At the r2SCAN+rVV10 level, the (103) PbIBr surface [Pnma, orthorhombic] shows a surface energy of 0.32 J/m2.
At the the study of adsorption in HSE06 (starting from r2SCAN's structures) level, the (201) Mo₃B₂ surface [P4/mbm, tetragonal] shows an adsorption energy of CO by HSE06 of -1.759 eV.
According to HSE06, ordered Sn₀.₅Ge₀.₅Te [Pm, monoclinic] has a calculated band gap of 0.25 eV.
At the DD-r2SCANH with spin-orbit coupling level, Mg2CdZn2Se5 [I-4m2] shows an excess of the least direct gap over the band gap by DD-r2SCANH of 0.00 eV.
According to r2SCAN, against HSE06's band edges, Tl on Zn's site in Ag2Zn(CO3)2 [R-3] has a defect's donor level, below the conduction-band bottom of 1.38 eV, a defect's acceptor level, above the valence-band top of 1.75 eV and a defect's deepest level, from the nearer band edge of 1.38 eV.
According to r2SCAN, ordered CuSn₀.₁₂₅Ge₀.₈₇₅ON [Cm, monoclinic] has an electronic permittivity by r2SCAN of 5.11.
At the HSE06 with spin-orbit coupling where it matters, averaged at 300 K, over all directions level, diamond-cubic Ge [Fd3̄m, cubic] shows a mean hole mass in HSE06 of 0.26 mₑ. In experiments on it, the hole mass is 0.28 m_e (298 K).
At the HSEsol level, CaMg₈Be₇Te₁₆ [I4̄, tetragonal] shows a density of 4.31 g/cm³ and an energy above competing phases of 78 meV/atom.